With r2SCAN+rVV10, we obtain for a free-standing (100) film of 8 cation layers cut from tetragonal (P42/nmc) HfO2 (indexed on a 3.6 × 3.6 × 5.2 Å cell, with 3 × (O added as a peroxide) on each face per 37 Å² cell) (remark: not checked against measurements; it may have no barrier to the lower form; only metastable) a cation interlayer distance d_7,8, counted from the higher-vacuum-level face of 1.722 Å. Calculations on a freestanding (110)-oriented monoclinic Hf0.5Zr0.5O2 (P21/c) thin film with a thickness of 8 cation layers (alternate-plane Hf/Zr ordering, 2×1 lateral supercell, bare surfaces) with r2SCAN+rVV10 (remark: not checked against measurements) yield a cation interlayer distance d_7,8, counted from the higher-vacuum-level face of 1.268 Å. With r2SCAN+rVV10, we obtain for a slab model of the orthorhombic Pca21 ZrO2 (011) surface (free-standing, 8 cation layers) (top and bottom surfaces each with 3 adsorbed HF per 38 Å² cell, polar direction c) (remark: not checked against measurements) an interplanar spacing of cation planes 7 and 8, indexed from the surface the polarization points toward of 1.752 Å.